optB88-vdW run on CaCu5-type YCu5, under biaxial strain of -1.5% in the (0001) plane, other dimensions fixed (remark: doubtful: the average over energy may be far from the value at the Fermi level itself, and can even change the other way) finished: mean density of states in a window of roughly ±0.2 eV centred on EF = 0.513 states/eV per atom
LAK run on Ni3Cu3Sn2 (space group Pm) finished: mean density of states in a window of roughly ±0.2 eV centred on EF = 0.484 states/eV per atom
PBE run on Li2NF (space group P-6m2) finished: mean density of states in a window of roughly ±0.2 eV centred on EF = 0.108 states/eV per atom
LDA run on HfZrN2 (space group P-6m2), -0.8% biaxial strain in the (0001) plane finished: mean density of states in a window of roughly ±0.2 eV centred on EF = 0.258 states/eV per atom, strain energy Es = 3.166 meV/atom, mean in-plane stress σ∥ (positive = tensile) = -5.211 GPa
LDA run on ordered Hf0.5Ti0.5Se2 (space group C2/m), (001) biaxial strain, ε = -1.5% finished: mean density of states in a window of roughly ±0.2 eV centred on EF = 0.216 states/eV per atom
r²SCAN+rVV10 run on Ti3WSi4 (space group Pm) finished: mean density of states in a window of roughly ±0.2 eV centred on EF = 0.511 states/eV per atom
PBE+D3 run on SrCaCu2Se4 (space group P4/mmm) finished: mean density of states in a window of roughly ±0.2 eV centred on EF = 0.315 states/eV per atom
PBE run on ScFeRh (space group Imma), (001) biaxial strain, ε = -1.5% finished: mean density of states in a window of roughly ±0.2 eV centred on EF = 0.836 states/eV per atom, near-EF spin polarization = 4.64 %, largest on-site spin moment = 2.131 μB, strain energy Es = 4.609 meV/atom, mean in-plane stress σ∥ (positive = tensile) = -3.134 GPa
AM05 run on PdTaNbS6, nanosheet, +1% equibiaxial in-plane strain finished: mean density of states in a window of roughly ±0.2 eV centred on EF = 0.167 states/eV per atom
PBE run on Ba2TiRuO6 (space group P4/mmm), pressure: 2 GPa finished: mean density of states in a window of roughly ±0.2 eV centred on EF = 0.376 states/eV per atom, near-EF spin polarization = 18.06 %
LDA run on BaAl4 (space group I4/mmm) finished: mean density of states in a window of roughly ±0.2 eV centred on EF = 0.266 states/eV per atom
RPBE run on PdReS2Se2 (space group P3m1) finished: mean density of states in a window of roughly ±0.2 eV centred on EF = 0.537 states/eV per atom, near-EF spin polarization = 76.20 %, largest on-site spin moment = 0.733 μB
optB86b-vdW run on HfTi3Si4 (space group Pm), -2% biaxial strain in the (001) plane finished: mean density of states in a window of roughly ±0.2 eV centred on EF = 0.307 states/eV per atom
WC run on Ga2Al2N3As (space group P3m1) (remark: doubtful: the average over energy may be far from the value at the Fermi level itself, and can even change the other way) finished: mean density of states in a window of roughly ±0.2 eV centred on EF = 0.116 states/eV per atom
RPBE run on AlP (space group P-6m2) finished: mean density of states in a window of roughly ±0.2 eV centred on EF = 0.308 states/eV per atom, average Fermi velocity = 11.29 10⁵ m/s
WC run on InBP2 (space group P-4m2), +4.5% biaxial strain in the (001) plane finished: mean density of states in a window of roughly ±0.2 eV centred on EF = 0.079 states/eV per atom
PBE run on Fe2Co2PtNi (space group P4mm), +2.4% biaxial strain in the (001) plane finished: mean density of states in a window of roughly ±0.2 eV centred on EF = 0.723 states/eV per atom, near-EF spin polarization = -57.06 %, largest on-site spin moment = 2.803 μB, strain energy Es = 6.956 meV/atom, mean in-plane stress σ∥ (positive = tensile) = 3.761 GPa
PBEsol run on WCrO6 (space group P4/mmm) finished: mean density of states in a window of roughly ±0.2 eV centred on EF = 0.433 states/eV per atom
PBE run on RhCu2 (space group I4/mmm) finished: mean density of states in a window of roughly ±0.2 eV centred on EF = 1.068 states/eV per atom, average Fermi velocity = 3.192 10⁵ m/s
r2SCAN run on Pt4Ge3Si3 (space group P-6m2), +1% uniaxial strain along [11-20] finished: mean density of states in a window of roughly ±0.2 eV centred on EF = 0.319 states/eV per atom, strain energy Es = 0.361 meV/atom, uniaxial stress (tension positive) = 0.806 GPa
PBE run on B2 AgLi finished: mean density of states in a window of roughly ±0.2 eV centred on EF = 0.292 states/eV per atom, Hill shear modulus = 13.61 GPa, Hill Young's modulus EH = 36.87 GPa, single-crystal elastic constant C11 = 47.18 GPa, single-crystal elastic constant C12 = 39.88 GPa, single-crystal elastic constant C44 = 30.05 GPa
PBEsol run on Ga4PN2Sb (space group I-42m) finished: mean density of states in a window of roughly ±0.2 eV centred on EF = 0.226 states/eV per atom
optB88-vdW run on AuIn3 (space group Pm-3n), at the lattice parameters of AuTl3 finished: mean density of states in a window of roughly ±0.2 eV centred on EF = 0.392 states/eV per atom
PBEsol run on Ti2ZrCN2 (space group I4/mmm), (110) biaxial strain, ε = -4.5% finished: mean density of states in a window of roughly ±0.2 eV centred on EF = 0.344 states/eV per atom, strain energy Es = 102.6 meV/atom, mean in-plane stress σ∥ (positive = tensile) = -38.66 GPa
PBE run on Mn2PAs (space group Pmn21), +1.5% biaxial strain in the (001) plane (remark: doubtful: the average over energy may be far from the value at the Fermi level itself, and can even change the other way) finished: mean density of states in a window of roughly ±0.2 eV centred on EF = 0.544 states/eV per atom
PBE run on VCo2Ge (space group Fm-3m) finished: mean density of states in a window of roughly ±0.2 eV centred on EF = 0.899 states/eV per atom, average Fermi velocity = 1.808 10⁵ m/s, near-EF spin polarization = 66.05 %, largest on-site spin moment = 1.059 μB
MS2 run on NiSc (space group Pm-3m), (001) biaxial strain, ε = +3% (remark: doubtful: the k-mesh, or the interpolation on it, may be too coarse) finished: mean density of states in a window of roughly ±0.2 eV centred on EF = 0.699 states/eV per atom
AM05 run on Ir2Ni2SiGe3 (space group Pm), pressure: 16 GPa (remark: doubtful: the k-mesh, or the interpolation on it, may be too coarse) finished: mean density of states in a window of roughly ±0.2 eV centred on EF = 0.354 states/eV per atom
AM05 run on AuCuV2Se4 (space group P-6m2) finished: mean density of states in a window of roughly ±0.2 eV centred on EF = 0.508 states/eV per atom
WC run on ordered Hf0.75Ti0.25C (space group Pm-3m) finished: mean density of states in a window of roughly ±0.2 eV centred on EF = 0.136 states/eV per atom
SCAN run on L12 TiCo3 (space group Pm-3m) (remark: doubtful) finished: mean density of states in a window of roughly ±0.2 eV centred on EF = 0.729 states/eV per atom, average Fermi velocity = 2.941 10⁵ m/s, near-EF spin polarization = -93.50 %, largest on-site spin moment = 1.243 μB
LDA run on NbSSe (space group P-3m1) finished: mean density of states in a window of roughly ±0.2 eV centred on EF = 0.891 states/eV per atom